Task: estimate the DFT (r2SCAN) result for gamma-MoC(20-21) [P-6m2].
Answer: surface energy per unit area 3.41 J m⁻²

Task: estimate the DFT (r2SCAN) result for K2UOS3(101) [Pnma].
Answer: surface energy per unit area 0.26 J m⁻²

Task: estimate the r²SCAN+rVV10 result for SrY2O4(100) [Pnma].
Answer: surface energy per unit area 1.36 J m⁻²

Q: What does DFT (r2SCAN) give for the (110) surface of Sc4Pd3In [Im-3m]?
A: The surface energy per unit area is 1.13 J m⁻².

Task: estimate the r²SCAN+U+rVV10 result for La4SnO8(100) [C2/m].
Answer: surface energy per unit area 1.02 J m⁻²

Task: estimate the DFT (r2SCAN) result for HgPb26(100) [Fm-3m].
Answer: surface energy per unit area 0.31 J m⁻²

Q: What does DFT (r2SCAN) give for Co4Rh(210) [I4/m]?
A: The surface energy per unit area is 2.48 J m⁻².

Task: estimate the r²SCAN+U result for Y3CuO6(1-10) [P-1].
Answer: surface energy per unit area 0.96 J m⁻²

Task: estimate the DFT (r2SCAN) result for Pt2Te(10-11) [P63/mmc].
Answer: surface energy per unit area 0.81 J m⁻²

Task: estimate the r²SCAN+rVV10 result for the (310) surface of MgHg2Se2S [Cmc21].
Answer: surface energy per unit area 0.37 J m⁻²

Task: estimate the DFT (r2SCAN) result for LaTiGe3(10-10) [P63/mmc].
Answer: surface energy per unit area 1.15 J m⁻²

Task: estimate the DFT (r2SCAN) result for FeB2O4(100) [P21/c].
Answer: surface energy per unit area 0.71 J m⁻²